Computed values

When Zn₅Ir₆Al (space group Immm) is calculated with r²SCAN, the density is 15.45 g/cm3, the mean NN distance is 2.586 angstrom, the unit cell dimension a is 4.240 angstrom, the unit-cell parameter b is 6.008 angstrom, the lattice constant c is 12.72 angstrom and the mean distance between the Zn site and its first-shell neighbors is 2.725 angstrom.

We ran r²SCAN on Ru₂RhNiAl₄ (space group P4mm) and found that its density is 7.585 g/cm3, its mean NN distance is 2.534 angstrom, its unit cell dimension a is 2.977 angstrom, its lattice constant c is 11.65 angstrom and its ⟨d⟩ from the Rh site to its 14 NNs is 2.746 angstrom.

We ran r2SCAN+rVV10 on PdSnSe4 (space group C2/m) (started as P-1) and found that its density is 6.416 g/cm3, its mean NN distance is 2.555 angstrom, its unit cell dimension a is 11.62 angstrom, its unit-cell parameter b is 3.784 angstrom, its lattice constant c is 6.480 angstrom and its conventional unit cell angle β is 100.7 °.

When Ti₂WSi₃C₆ (space group P3m1) is calculated with r²SCAN, the density is 5.164 g/cm3, the mean NN distance is 1.927 angstrom, the unit cell dimension a is 3.186 angstrom, the lattice constant c is 15.95 angstrom and the ⟨d⟩ from the Ti site to its 4 NNs is 2.014 angstrom.

We ran HSE06+D3 on C₁₂H₁₂Se₄ (space group C2/m) (at 4.5 GPa) and found that its density is 2.863 g/cm3, its mean NN distance is 1.241 angstrom and its mean distance between the Se site and its first-shell neighbors is 1.847 angstrom.

When YAgCuPb (space group F4̄3m) is calculated with GGA-PBEsol, the density is 9.643 g/cm3, the mean NN distance is 2.968 angstrom, the unit cell dimension a is 6.854 angstrom and the ⟨d⟩ from the Pb site to its 8 NNs is 2.968 angstrom.

When Ba₂SnAs₂ (space group Immm) is calculated with r²SCAN, the density is 5.833 g/cm3, the mean NN distance is 3.022 angstrom, the unit cell dimension a is 4.730 angstrom, the unit-cell parameter b is 6.582 angstrom, the lattice constant c is 9.936 angstrom and the ⟨d⟩ from the As site to its 9 NNs is 3.272 angstrom.

We ran GGA-PBEsol on BaCo₂Sn₂ (space group I4/mmm) and found that its density is 7.433 g/cm3, its mean NN distance is 2.705 angstrom, its unit cell dimension a is 4.429 angstrom, its lattice constant c is 11.22 angstrom and its ⟨d⟩ from the Sn site to its 4 NNs is 2.496 angstrom.

We ran GGA-PBEsol on Li₂VF₆ (space group P3̄1m) and found that its density is 3.318 g/cm3, its mean NN distance is 1.890 angstrom, its unit cell dimension a is 4.849 angstrom, its lattice constant c is 4.394 angstrom and its ⟨d⟩ from the V site to its 6 NNs is 1.854 angstrom.

We ran r²SCAN on B₂Al₂NP₃ (space group P3m1) and found that its density is 2.812 g/cm3, its mean NN distance is 1.948 angstrom, its unit cell dimension a is 3.314 angstrom and its lattice constant c is 11.33 angstrom.

When Sn₄HgS₅ (space group R3̄m) is calculated with r²SCAN, the density is 5.830 g/cm3, the mean NN distance is 2.866 angstrom, the unit cell dimension a is 4.090 angstrom, the lattice constant c is 49.28 angstrom and the ⟨d⟩ from the Sn site to its 6 NNs is 2.888 angstrom.

We ran r²SCAN on ScMnGe (space group I4/mmm) and found that its density is 5.341 g/cm3, its mean NN distance is 2.707 angstrom, its unit cell dimension a is 3.907 angstrom, its lattice constant c is 14.06 angstrom and its minimum nearest-neighbour distance for Mn is 2.657 angstrom.

We ran r²SCAN on Ni₄CuAl₃ (space group Pmmm) and found that its density is 6.842 g/cm3, its mean NN distance is 2.444 angstrom, its unit cell dimension a is 3.018 angstrom, its unit-cell parameter b is 3.906 angstrom, its lattice constant c is 7.810 angstrom and its ⟨d⟩ from the Ni site to its 12 NNs is 2.566 angstrom.

When SrCa2Cu9 (space group R-3m) is calculated with GGA-PBEsol, the density is 6.461 g/cm3, the mean NN distance is 2.618 angstrom, the unit cell dimension a is 5.166 angstrom, the lattice constant c is 24.68 angstrom and the mean distance between the Cu site and its first-shell neighbors is 2.549 angstrom.

We ran GGA-PBEsol on MoRuCo₄ (space group F4̄3m) (remark: doubtful) and found that its density is 10.34 g/cm3 and its mean NN distance is 2.438 angstrom.

We ran GGA-PBEsol on InBPSb (space group Pmmm) and found that its density is 6.059 g/cm3, its mean NN distance is 2.556 angstrom, its unit cell dimension a is 3.586 angstrom, its unit-cell parameter b is 3.644 angstrom, its lattice constant c is 5.837 angstrom and its ⟨d⟩ from the B site to its 14 NNs is 3.204 angstrom.

We ran GGA-PBEsol on MnCu₃Al₂ (space group Cmmm) (at 8 GPa) and found that its density is 6.983 g/cm3, its mean NN distance is 2.526 angstrom and its mean distance between the Cu site and its first-shell neighbors is 2.671 angstrom.

We ran r²SCAN on rocksalt TiC (under uniaxial strain of +0.5% in the [110] direction) and found that its density is 4.875 g/cm3, its mean NN distance is 2.164 angstrom, its shortest center-to-vertex distance in the C coordination polyhedron is 2.164 angstrom, its first-shell C bond distance (max.) is 2.171 angstrom and its average strain perpendicular to the loading direction is -0.108 %. As measured, unstrained TiC (Fm-3m) has a density of 4.9 g/cm³ (fibre).

We ran r²SCAN on Y₄AuAsSe₂ (space group Cmmm) and found that its density is 6.639 g/cm3 and its mean NN distance is 2.889 angstrom.

We ran r²SCAN on Hf₃TiBi₂As₂ (space group P3m1) and found that its density is 10.96 g/cm3, its mean NN distance is 2.707 angstrom, its unit cell dimension a is 3.903 angstrom, its lattice constant c is 13.21 angstrom and its ⟨d⟩ from the Ti site to its 3 NNs is 2.567 angstrom.

When Mg2CuScS4 (space group Amm2) is calculated with HSE, the density is 2.676 g/cm3 and the mean NN distance is 2.385 angstrom.

We ran GGA-PBEsol on V₂FePtNi₄Pd₄ (space group P1) and found that its density is 11.00 g/cm3, its mean NN distance is 2.541 angstrom, its unit cell dimension a is 5.245 angstrom, its unit-cell parameter b is 5.269 angstrom, its lattice constant c is 6.373 angstrom and its ⟨d⟩ from the V site to its 12 NNs is 2.625 angstrom.

When MgCu4Sn (space group F-43m) (-2.25% uniaxial strain along [001]) is calculated with r²SCAN, the density is 7.784 g/cm3, the mean NN distance is 2.580 angstrom, the shortest center-to-vertex distance in the Cu coordination polyhedron is 2.445 angstrom, the first-shell Cu bond distance (max.) is 2.505 angstrom and the average strain perpendicular to the loading direction is 0.715 %.

We ran r²SCAN on Ru₂Cu₃ (space group R3̄m) and found that its density is 10.36 g/cm3, its mean NN distance is 2.540 angstrom, its unit cell dimension a is 2.636 angstrom, its lattice constant c is 31.39 angstrom and its ⟨d⟩ from the Ru site to its 12 NNs is 2.629 angstrom.